First-principles data

Within HSE06, a Bi atom occupying an Al lattice site in magnesium aluminium oxide spinel is found to have a nearest-neighbor Bi-O distance (charge state -2) of 2.30 Å, a Bi displacement from the ideal lattice site, charge state -2 of 0.01 Å, a nearest-neighbor Bi-O distance (charge state -3) of 2.40 Å and a Bi displacement from the ideal lattice site, charge state -3 of 0.01 Å.